Within r2SCAN ΔSCF on r2SCAN+rVV10 geometries, a surface Ga atom (bonded to 5 O; 2.1 Å below the adsorbate-free surface's top heavy atom) beside intact adsorbed InCl3 on a-InGaZnO₄ (6.9 OH/nm²) (areal coverage of 0.86 per square nanometer) (remark: its lab check passed, but had no case like this; one small patch, and a learned potential made the glass; the surface is metastable, as it has a lower form; partly dissociated, with a bond stretched by over 18%; a bond of the surface opens) is found to have a Ga 2p3/2 binding energy shift relative to the substrate peak of 0.14 eV, a ΔBE_initial(Ga 2p3/2) vs. substrate peak of -0.18 eV and a final-state component of the Ga 2p3/2 CLS (referenced to the substrate line) of 0.32 eV.